Computed values

Within HSE06 hybrid DFT, Cr6MoTi4W (#139) (remark: doubtful: a missing or small moment may come from starting with too little spin, or none) is found to have a volume of 13.5 Å³/atom. A neutral In antisite on the Pd site (In_Pd) in Cu2In2PdPtZr2 (#115) (32-atom cell, from the pure elements) was studied in TM (remark: doubtful: it includes the strain energy of another functional's geometry), where its formation energy equals 1.75 eV. Within DFT (PBEsol), the (11-20) surface of B4P3As (P3m1) (8.1 Å film) is found to have an ionization potential of 5.54 eV. Within r2SCAN meta-GGA, substitutional Al on the Si site (Al_Si) (site 2 of 3) in Mg9Si5 (#176) (1 in 10) is found to have a lattice constant a of 7.169 Å, a lattice constant c of 12.33 Å, a mean distance from the doped site to its 7 nearest neighbours of 2.869 Å and a change in volume per atom of 1.143 %.